Calculated properties

[PBE] PbCdSe2 (100) in Pmn21, No. 31, film thickness 4.0 Å: CBM depth below vacuum = 4.12 eV
[PBE0@PBE] CsKBr2, (11-20) thin film, roughly 7 Å in thickness, outermost Cs sites occupied by Rb: CBM depth below vacuum = 1.18 eV